DFT results

Within HSE06, spinel CdAl2O4 is found to have a volume per atom of 10.5 Å³ per atom. Within GGA-PBEsol, antimony on the silicon site (Sb_Si) in pyrite-type SiN2 (1 of 8 replaced) is found to have a M_tot per cell of 0.983 μB and a largest on-site spin moment of 0.143 μB. A neutral titanium-site vacancy (V_Ti) in Cu4TiTe4 [No. 121] (36-atom supercell) was studied in r2SCAN+D3(BJ) (remark: doubtful: the moment doesn't fit the electron count, so bands are partly filled on this k-mesh), where its calculated maximum bandgap in the neighbourhood of the Fermi energy equals 0.452 eV and its calculated energy gap between occupied and unoccupied states equals 0.000 eV. Sr2AlO4 [No. 139] was studied in HSE06, where its calculated band-gap energy equals 0.00 eV. Iron on the cobalt site (Fe_Co) in MgLa2CoC [No. 123] (1 of 6 replaced) was studied in AM05 (remark: doubtful: it includes the strain energy of another functional's geometry), where its energy of substitution equals 0.13 eV. O substituting for F (3-fold site) in LiCaUF8 [I-4] (6.25% O) was studied in SOGGA11-X (remark: doubtful), where its calculated maximum bandgap in the neighbourhood of the Fermi energy equals 6.321 eV. Within DD-r2SCANH, Br substituting for Cl (3-fold site) in NaAgCl6 [P-1] (1 in 24) is found to have a calculated maximum bandgap in the neighbourhood of the Fermi energy of 2.525 eV and a calculated energy gap between occupied and unoccupied states of 2.105 eV. A neutral oxygen interstitial defect (O_i) in Pt5Zn6 [No. 71] (33-atom supercell) was studied in GAM, where its electronic density of states near the Fermi level (within about 0.4 eV) equals 0.257 states/eV per atom. Within GGA-PBEsol, La2AgGa10 [No. 12] (remark: doubtful: it relaxed to a cell whose proportions differ from the given one's by over 8%) is found to have a bulk modulus B of 77 GPa. Within r2SCAN+SOC, silver on the indium site (Ag_In) (14-fold site) in SrSc2In3 [No. 123] (1 of 12 replaced) is found to have an electronic density of states near the Fermi level (within about 0.4 eV) of 0.632 states/eV per atom. Mo3ScCo8 [P1] (close pair) was studied in GGA-PBEsol (remark: doubtful: the cells may be in different spin or electronic states, so their differences needn't come from the stated change), where its E(pair) − E(isolated defects) equals 0.028 eV. Within r²SCAN, Ti4Nb4Ir [No. 139] is found to have a formation enthalpy of -0.24 eV/atom.